When ferroelectric NaNO₂ (-1.6% uniaxial strain along [001]) is calculated with MACE-MPA-0+D3(BJ) (machine-learned potential), the E_strained − E_unstrained is 0.783 meV/atom and the longitudinal stress in uniaxial tension (+) or compression (−) is -1.211 GPa.